First-principles data

Formula & System & Theory & Remark & E$_B$(Mo 3d5/2) (E$_F$ = 0, calibrated to one experimental line) [eV] & XPS chemical shift of Mo 3d5/2 from the substrate component [eV] & Mo 3d5/2 CLS in the initial-state approximation, relative to the substrate peak [eV] & Core-hole screening contribution to the Mo 3d5/2 BE shift relative to the substrate signal [eV] \\
\hline
bare Mo(110) & surface Mo atom (bonded to 10 Mo, and to 2 Si of the adsorbate; level with the adsorbate-free surface's top heavy atom) beside reacted Si2Cl6 (split into 2 × ClSi (on Mo) and 4 × Cl (on Mo)), coverage 0.89 per nm² & r2SCAN ΔSCF on r2SCAN+rVV10 geometries & its lab check passed, but had no case like this; other products may be lower & 227.61 & -0.28 & -0.33 & 0.05 \\